Simulation summary

PBEsol predicts that TiTaPt2AlCu3 [No. 25] has a DOS near E_F (about ±0.2 eV) of 0.613 states/eV per atom. rVV10 predicts that TaSe5 [Cmcm] has an atomic volume of 26 Å3/atom. r2SCAN predicts that ordered MgS0.25Se0.75 [No. 38] (+3.6% biaxial strain parallel to (001)) has a theoretical direct gap E_g,dir of 3.101 eV. HSE06 gives AuRh7 [No. 225] an atomic volume of 14 Å3/atom. LDA predicts that Ir2CoZn [No. 12] (spin-parallel state) has a DOS near E_F (about ±0.4 eV) of 1.186 states/eV per atom, an electron spin polarization in an energy window around E_F of -6.12 % and a highest spin moment of any atom of 0.470 μB. optPBE-vdW predicts that Ba5Si [No. 123] has a ΔE_f of -0.1 eV/atom. MN12-SX gives AsOFCl2 [No. 14] a theoretical direct gap E_g,dir of 5.159 eV. r2SCAN predicts that Ni8AuInSn2 [No. 156] (under 16 GPa) has a lattice parameter a of 4.078 Å, a lattice parameter c of 10.32 Å, a ρ_calc of 11.38 g/cm^3, a mean distance to the closest neighbouring atom of 2.465 Å, a shortest In–neighbor distance in the first coordination shell of 2.577 Å and a maximum first-shell bond length around indium of 3.018 Å. MS2 gives Y2MnCo3 [No. 166] a net spin moment of 0.9 Bohr magnetons per atom. GLLB-SC predicts that Li8SnPbO8 [No. 38] has a theoretical direct gap E_g,dir of 4.129 eV. MACE-MPA-0 (machine-learned potential) gives Sr8RuIrO12 [R-3] a ΔE_f of -2.4 eV/atom. PBEsol predicts that GaInPAs [I-4m2] has a total-energy difference E − E(ordered Pmm2) of 9.694 meV/atom. HSE06 gives V8CrMo3 [No. 12] (+1.5% biaxial strain parallel to (100)) an atomic volume of 14 Å3/atom. HSE12 gives B11 TiAu (+3% biaxial strain parallel to (110)) a DOS near E_F (about ±0.2 eV) of 0.356 states/eV per atom and a mean Fermi speed of 6.474 10⁵ m/s. HSE06 predicts that Pt2Ag3 [No. 139] has an atomic volume of 16 Å3/atom. r2SCAN predicts that CsScH2P2O8 [No. 14] (+3% axial strain in the [100] direction) (remark: doubtful) has a reciprocal of the direction-averaged inverse hole effective mass of 4.098 m_e.